At the r²SCAN level, the Ni2Ga (11-24) surface (P63/mmc) (non-spin-polarized) shows a work function of 4.7 eV.
According to r²SCAN+rVV10, the Zr2Nb2C3 (10-17) surface (R-3m) has a work function of 4.0 eV.
According to r²SCAN, the (111) surface of YCu2Si2 (P4/nmm) has a work function of 4.0 eV.
In the lab, PtSi (Pnma) shows a work function of 5.4 eV (approximate mid-value of reported values). At the r²SCAN level, the MnP-type PtSi (101) surface shows a work function of 5.0 eV.
According to r²SCAN, the Ti3VMo (010) surface (P21/m) has a work function of 4.3 eV.
At the r²SCAN+rVV10 level, the Sc5Te4 (110) surface (I4/m) shows a work function of 3.3 eV.
At the r²SCAN level, the Sr3Ga4 (001) surface (Immm) shows a work function of 2.5 eV.
At the r²SCAN level, the ZrPd6Cu (201) surface (P4/mmm) shows a work function of 4.7 eV.
According to r²SCAN, the Zr5CuSb3 (21-30) surface (P63/mcm) has a work function of 4.0 eV.
According to r²SCAN, the TaNi5Cu2 (112) surface (I4/mmm) (non-spin-polarized) has a work function of 4.7 eV.
According to r²SCAN, the V2B (121) surface (I4/m) has a work function of 4.5 eV.
At the r²SCAN level, the (010) surface of Sc2SnO (Pnma) shows a work function of 3.0 eV.
According to r²SCAN, the Mg3Zn2Ga3 (010) surface (Cmcm) has a work function of 3.8 eV.
At the r²SCAN level, the (110) surface of Ti3Al2 (I4/mmm) shows a work function of 3.9 eV.
According to r²SCAN, the AcHg6 (112) surface (P4/mmm) has a work function of 3.6 eV.
At the r²SCAN level, the (0001) surface of D019 MoRh3 (P63/mmc) shows a work function of 5.2 eV.
According to r²SCAN, the Ta5Re3 (104) surface (P4/mmm) has a work function of 4.8 eV.
According to r²SCAN, the Hf4AlP (201) surface (P4/mcc) has a work function of 3.7 eV.
At the r²SCAN level, the D03 Fe3Si (110) surface shows a work function of 4.7 eV.
According to r²SCAN, the HfFe6Al6 (011) surface (Immm) has a work function of 4.1 eV.
According to r²SCAN, the Sc3IrZn2 (01-11) surface (P-3m1) has a work function of 3.3 eV.
According to r²SCAN, the Sc2GeTe (10-17) surface (R-3m) has a work function of 4.5 eV.
As measured, Fe2B (I4/mcm) has a work function of 3.3 eV. According to r²SCAN, the tetragonal Fe2B (312) surface has a work function of 4.4 eV.
At the r²SCAN level, the Sc2PdAl (110) surface (P4/mmm) shows a work function of 3.9 eV.
According to r²SCAN, the BaMg5Au2 (100) surface (Immm) has a work function of 3.3 eV.
At the r²SCAN level, the (111) surface of Ho3S4 (Cmmm) shows a work function of 3.4 eV.
At the r²SCAN level, the Ni2Rh (013) surface (Immm) shows a work function of 4.9 eV.
At the r²SCAN level, the Tb2Al (112) surface (Pnma) shows a work function of 3.3 eV.
At the r²SCAN level, the VFe4Co (213) surface (P4/mmm) shows a work function of 4.1 eV.
According to r²SCAN+rVV10, the (010) surface of TlSn2Te3 (Immm) has a work function of 4.7 eV.
At the r²SCAN level, the YSn2 (111) surface (Cmcm) shows a work function of 4.0 eV.
At the r²SCAN level, the Zr4Ir (110) surface (I4/m) shows a work function of 3.6 eV.